Q: What does r2SCAN ΔSCF on r2SCAN+rVV10 geometries give for a surface Ti atom (bonded to 5 N, and to N of the adsorbate; 0.1 Å below the adsorbate-free surface's top heavy atom) beside intact adsorbed NH3 on bare TiN (100) substrate (areal coverage of 0.86 per square nanometer) (remark: its lab check passed, but had no case like this; its calibration, in a metal, may not carry over)?
A: The Ti 2p3/2 binding energy (referenced to the Fermi level, calibrated to one measured line) is 454.88 eV.

Q: What does r2SCAN ΔSCF on r2SCAN+rVV10 geometries give for a surface Ti atom (bonded to 7 Si, and to Cl of the adsorbate; 0.1 Å above the adsorbate-free surface's top heavy atom) beside reacted AlMe2Cl (inserted into a surface bond) on clean C54-TiSi2(001) (areal coverage of 0.64 per square nanometer) (remark: its lab check passed, but had no case like this; the thin slab distorts; the surface is metastable, as it has a lower form; its calibration, in a metal, may not carry over; other products may be lower)?
A: The Ti 2p3/2 binding energy (referenced to the Fermi level, calibrated to one measured line) is 454.04 eV.